Computed values

| compound | symmetry | system | functional | remark | result |
|---|---|---|---|---|---|
| CaLa2IrO6 | R-3 | - | GAM | - | magnetic moment 0.10 μB/atom |
| ZrV6Mn2 | C2/m | - | PBEsol | without LO-TO splitting | highest zone-center phonon 304 cm-1 |
| MnFe3PtNi3 | Cm | - | MACE-MPA-0 (machine-learned potential) | not the ground state | bulk modulus 173 GPa |
| MnPb3S2Te2 | R-3m | - | r2SCAN | - | magnetic moment 0.62 μB/atom |
| RbKCu2C4 | P-4m2 | at 4 GPa | PET-OMAD-S (machine-learned potential) | - | volume 19.0 Å³/atom |
| CuFeIr6 | P4/mmm | -3.6% uniaxial strain along [110] | LAK | - | density of states within about 0.2 eV of the Fermi level 0.874 states/eV per atom; spin polarisation near the Fermi level -6.45 %; largest spin moment on one atom 3.319 μB |
| Ti2RuNi2Pt5 | P4/mmm | - | vdW-DF2 | - | magnetic moment 0.06 μB/atom |
| Al2Mg3Pd4 | P-3m1 | - | vdW-DF-cx | - | density of states within about 0.2 eV of the Fermi level 0.347 states/eV per atom |
| CuLaNiSi2 | P4/nmm | +0.5% biaxial strain in the (001) plane | r2SCAN | - | volume 16.6 Å³/atom |
| BaBiO6P | P312 | - | LDA | - | volume 14.4 Å³/atom |
| As3SbTe6 | P21/m | +1.2% biaxial strain in the (001) plane | revTPSS | - | calculated band gap 0.39 eV |
| Mg4SSb2 | I4/mmm | - | HSE06 | - | calculated band gap 0.51 eV |